DFT results

1. rhombohedral MgZr3Rh4 [R-3m]: DFT-r2SCAN imaginary part of the dielectric constant due to interband transitions at 3 eV 14, imaginary part of the dielectric constant due to interband transitions at 5 eV 12
2. monoclinic YbYAgS3 [C2/m]: DFT-r2SCAN imaginary part of the dielectric constant due to interband transitions at 0.5 eV 8.3, imaginary part of the dielectric constant due to interband transitions at 0.75 eV 4.6, imaginary part of the dielectric constant due to interband transitions at 1 eV 4.0, imaginary part of the dielectric constant due to interband transitions at 1.25 eV 3.1, imaginary part of the dielectric constant due to interband transitions at 1.5 eV 2.1, imaginary part of the dielectric constant due to interband transitions at 2 eV 1.4